Task: estimate the rev-vdW-DF2 result for SiHCl₂ adsorbed on a silicon-terminated C54 TiSi₂(111) surface already carrying 1.7 C₆H₆ per square nanometer (slab cell with a surface area of 1.82 nm²).
Answer: shortest bond from adsorbate Si to surface Ti 2.61 Å, shortest bond from adsorbate Si to surface Si 2.85 Å, Cl-Si bond length within the adsorbate 2.16 Å and Si-H bond length within the adsorbate 1.50 Å